Calculated properties

Q: What does rev-vdW-DF2 give for a sheet of stannic selenide?
A: The lowest zone-centre optic mode frequency (negative when imaginary) is 102.0 cm^-1.

Task: estimate the AM05 result for PbSSeZn in R3m.
Answer: lowest zone-centre optic mode frequency (negative when imaginary) 45.16 cm^-1

Task: estimate the DFT-LDA result for CdI₄Pb in P3m1.
Answer: lowest zone-centre optic mode frequency (negative when imaginary) 16.21 cm^-1

Task: estimate the rigid-ion Morse (force field) result for titanium orthosilicate in Cmmm.
Answer: lowest zone-centre optic mode frequency (negative when imaginary) 38.71 cm^-1

Task: estimate the MACE-MPA-0+D3(BJ) (machine-learned potential) result for PbAl2HfO6 in P4/mmm.
Answer: lowest zone-centre optic mode frequency (negative when imaginary) -184.5 cm^-1

Task: estimate the GGA-PBEsol result for Si₂Th₃ in P4/mbm (+1% biaxial strain parallel to (100)).
Answer: lowest zone-centre optic mode frequency (negative when imaginary) 63.80 cm^-1

Q: What does GFN1-xTB (tight binding) give for ordered Sn₀.₁Si₀.₄Ge₀.₅ in I-4m2?
A: The lowest zone-centre optic mode frequency (negative when imaginary) is 38.38 cm^-1.

Task: estimate the DFT-LDA result for ScZnInO4 in R3m.
Answer: lowest zone-centre optic mode frequency (negative when imaginary) 81.24 cm^-1

Q: What does PET-OMat-S (machine-learned potential) give for Co₂NbSi₂Ti in P2₁/m?
A: The lowest zone-centre optic mode frequency (negative when imaginary) is 134.7 cm^-1.

Task: estimate the DFT-LDA result for GaInSSe in P-6m2.
Answer: lowest zone-centre optic mode frequency (negative when imaginary) 16.31 cm^-1

Task: estimate the rev-vdW-DF2 result for CdS₂Sn in P4mm.
Answer: lowest zone-centre optic mode frequency (negative when imaginary) -59.90 cm^-1

Task: estimate the r2SCAN meta-GGA result for a sheet of ordered SnS₀.₅Se₀.₅.
Answer: lowest zone-centre optic mode frequency (negative when imaginary) -87.84 cm^-1